Computed values

Compound, Case, Method, Remark, Log10 of the forward rate constant in s⁻¹ (200 °C), Log10 of the forward rate constant in s⁻¹ (300 °C), Log10 of the forward rate constant in s⁻¹ (400 °C)
reaction Rh(EtCp)(cod)* → Rh(cyclo[C(CHCH3)CHCHCHCH])(cod)* + H* on Rh(211), "cod: 1,5-cyclooctadiene", harmonic transition-state theory on optB88-vdW//rev-vdW-DF2, "the same calculation in rev-vdW-DF2 missed its lab check on barriers; an adsorbate's ring lies on the surface, and has nearly left its metal", 7.6, 8.5, 9.1
reaction AlH3(N(CH3)3)* → AlH3* + N(CH3)3* on Al/Ir-terminated IrAl(110) precovered with 9.8 F per nm², in-plane cell area 1.02 nm², harmonic transition-state theory on optB88-vdW//rev-vdW-DF2, "the same calculation in rev-vdW-DF2 missed its lab check on clean surfaces' barriers; the surface itself rearranges; a bond is so stretched that an adsorbate may be little more than its pieces; the layer rearranges into a lower form than its reference; it may split as it lands; the layer has a lower arrangement that the search missed; counts from the reactant's rearranged layer; the search may have missed a lower arrangement of the layer; may include a further rebuilding of the surface; no saddle was found on the path; may be too fast, as any rise to the separated fragments isn't counted", 5.3, 7.2, 8.5